First-principles data

We ran PBEsol on the Nb4Au (100) surface (space group C2/m) (film thickness 20.2 Å) and found that its electronic DOS in a window of about ±0.2 eV centered on the Fermi energy is 1.073 states/eV per atom. When the (10-10) surface of Hf2Zr3N4 (space group P-3m1) (5.6 Å film) is calculated with PBEsol, the electronic DOS in a window of about ±0.2 eV centered on the Fermi energy is 0.802 states/eV per atom.